* CuCl(110), ligand transfer Cl* + Zn(CH3)2 → CH3* + ZnCl(CH3), which hands CH3 to a top Cu atom (originally bonded to 3 Cl), 1.60 nm² cell: r2SCAN+rVV10 (remark: the product has a lower form; the whole slab distorted, so it may not be the real surface) r(C–Cu) for the newly formed bond, product 2.00 Å